Crystal & System & Functional & Remark & Result \\
\hline
a-HfO2 between two TiN(001) contacts & Ti atom (bonded to 4 N at 1.98 to 2.13 Å; 3.5 Å from the defect's centre; in the electrode's outer plane) at Al on N's site (2.6 Å into the amorphous HfO2 from the electrode's outer plane) in a stack & PBEsol ΔSCF on r²SCAN geometries & atoms' shifts narrowly missed their lab check; one small model of the interface; the stack has a lower, rebuilt form; includes a wider rearrangement of the stack; atoms move off their sites & ΔBE (Ti 2p, same atom, with defect minus without) -0.72 eV; initial-state contribution to the Ti 2p core-level shift relative to the same atom without the defect -0.84 eV; final-state term of ΔEB(Ti 2p) relative to the same atom in the defect-free model 0.12 eV \\
anatase titanium dioxide & Sc-on-Ti substitution (ScTi), charge -1, atom: Ti with 6 O at 1.91 to 2.01 Å, 3.1 Å from the defect & HSE06 ΔSCF on r²SCAN geometries & such values missed their lab check, which had only other elements & binding-energy shift of the Ti 2p photoemission peak from its position in the defect-free material -0.16 eV \\